Calculated properties

formula & symmetry & system & method & remark & result \\
\hline
K2P2O5F2 & C2/c & Cs substituting for K, 1 in 8 & AM05 & doubtful: it includes the strain energy of another functional's geometry & substitution energy E_sub 0.07 eV \\
ReZrS4 & - & two-dimensional crystal & r²SCAN+SOC & - & N(E) within ~0.4 eV of EF 0.425 states/eV per atom \\